VTaNb2N4 in P-6m2, P-6m2 order with 9% unlike pairs / r2SCAN / formation energy: -1.33 eV per atom
monoclinic CaSn$_{3}$O$_{4}$ in Cm, no. 8 / rev-vdW-DF2 / formation energy: -1.74 eV per atom